Calculated properties

Q: What does DFT-r2SCAN give for RuSbAs (Pmn2$_1$, #31)?
A: The α$_V$ K$_T$ (r2SCAN, 300 K) is 2.88 MPa/K and the magnitude of the average linear thermal expansion coefficient at 300 K (r2SCAN) is 7.0 ppm/°C.

Task: estimate the DFT-r2SCAN result for ZrMoP (zirconium molybdenum phosphide) (P$\bar{6}$2m, #189).
Answer: α$_V$ K$_T$ (r2SCAN, 300 K) 4.13 MPa/K

Q: What does DFT-r2SCAN give for epsilon-TiH2 (I4/mmm)?
A: The α$_V$ K$_T$ (r2SCAN, 300 K) is 2.84 MPa/K.

Task: estimate the DFT-r2SCAN result for BaZr(BO$_3$)$_2$ (R$\bar{3}$, #148).
Answer: α$_V$ K$_T$ (r2SCAN, 300 K) 1.15 MPa/K and magnitude of the thermal pressure coefficient at 300 K (r2SCAN) 1.15 MPa/K

Q: What does r2SCAN+rVV10 give for Zr2BN (Cmcm)?
A: The α$_V$ K$_T$ (r2SCAN, 300 K) is 3.47 MPa/K.

Task: estimate the DFT-r2SCAN result for ScTi2B6 (P6/mmm).
Answer: α$_V$ K$_T$ (r2SCAN, 300 K) 3.61 MPa/K

Q: What does r2SCAN+rVV10 give for Na2CdSnS4 (I-42m)?
A: The α$_V$ K$_T$ (r2SCAN, 300 K) is 2.99 MPa/K and the isentropic pressure derivative of temperature (∂T/∂p)_S at 300 K (vdW-corrected r2SCAN) is 15.4 K/GPa.

Task: estimate the DFT-r2SCAN result for TaOsSb (F-43m).
Answer: α$_V$ K$_T$ (r2SCAN, 300 K) 3.25 MPa/K and magnitude of the average linear thermal expansion coefficient at 300 K (r2SCAN) 5.3 ppm/°C